First-principles data

Within HSE06, V3Bi5O15 (space group P1) (temperature: 400) is found to have a largest eigenvalue of the κ_l tensor at 400 K (HSE06 + BTE) of 1.15 W/m·K, a mean phonon thermal conductivity κ_ph at 400 K for isotopically pure material (Boltzmann transport, HSE06) of 0.93 W/m·K, a relative contribution of four-phonon processes to the scattering of heat-carrying modes at 400 K, from the Boltzmann transport equation with HSE06 of 21.0 %, a phonon mean-free-path at a normalised accumulated thermal conductivity of 0.5 at 400 K (Peierls–Boltzmann equation, HSE06) of 5.8 nm, a lattice thermal conductivity along the a axis at 400 K from the Boltzmann transport equation with HSE06 of 0.86 W/m·K and a b-axis lattice thermal conductivity at 400 K (HSE06, phonon BTE) of 1.12 W/m·K.